DFT results

crystal & case & method & distance between the copper solute and its closest nickel neighbor [angstrom] & distance between the copper solute and its closest aluminum neighbor [angstrom] & Cu solute charge from Bader analysis [e] & volume of the Voronoi polyhedron around the Cu solute [Å³] \\
\hline
Cu substituting for Al at the Σ5 (210)[001] symmetric tilt grain boundary in NiAl with the CsCl structure & most stable site, one solute atom per 0.73 nm² & r2SCAN & 2.50 & 2.75 & -0.18 & 13.6 \\